Computed values

phonons alone in PBEsol, at 300 K predicts that Ti3B4Sb (P-6m2) has a mean free path of electrons at 300 K of 10.0 nm.

phonons alone in PBEsol, at 300 K gives Al2RhRu (Fm-3m) a mean free path of electrons at 300 K of 39.7 nm.

phonons alone in PBEsol, at 300 K gives Pt3MgCa2 (R-3m) a mean free path of electrons at 300 K of 13.5 nm.

phonons alone in PBEsol, at 300 K predicts that MoWTiC3 (R3m) has a mean free path of electrons at 300 K of 19.1 nm.

phonons alone in r2SCAN, at 300 K gives Pt4Sr4GeP3 (R3) a mean free path of electrons at 300 K of 1.6 nm.

phonons alone in PBEsol, at 300 K predicts that ScPtGa5 (P4/mmm) has a mean free path of electrons at 300 K of 6.4 nm.

phonons alone in PBEsol, at 300 K gives Sr2N (P-3m1) a mean free path of electrons at 300 K of 43.0 nm.

phonons alone in PBEsol, at 300 K predicts that SnSc2C MAX phase has a mean free path of electrons at 300 K of 6.9 nm.